First-principles data

[revPBE+D3(BJ)] rock-salt HgO [Fm-3m, cubic]: E_f = -0.16 eV atom⁻¹; vs measured: HgO (Pnma): formation enthalpy -21.62 kcal/mol (yellow form)
[DFT-PBE] ordered W0.75Mo0.25Si2 [P2/m, monoclinic], +2.4% uniaxial strain parallel to [001]: density of states within about 0.4 eV of the Fermi energy = 0.131 states/eV per atom